DD-PBE0 on HSE06 geometries gives a S_O-V_O pair in monoclinic hafnium(IV) oxide (S = 1/2 center of charge +1 and roughly C1 symmetry, on one O site coordinated by 3 Hf at 2.08 Å on average and another by 3 Hf at 2.08 Å on average) a net spin on all the Hf atoms of 0.62 electrons, a net spin on all the O atoms of 0.30 electrons and a net spin on all the S atoms of 0.08 electrons.
DD-PBE0 on HSE06 geometries predicts that a N_O-N_O pair in ordered Hf0.5Zr0.5O2 (Pc, monoclinic) (polar orthorhombic, alternating Hf and Zr (001) layers, +3 charge state, spin 1/2, occupying the O site coordinated by 2 Hf and 1 Zr (average distance 2.11 Å) and the O site coordinated by 2 Hf and 2 Zr (average distance 2.19 Å), near-C1 point symmetry) has a net spin on all the Hf atoms of 0.04 electrons, a net spin on all the N atoms of 0.77 electrons, a net spin on all the O atoms of 0.12 electrons and a net spin on all the Zr atoms of 0.07 electrons.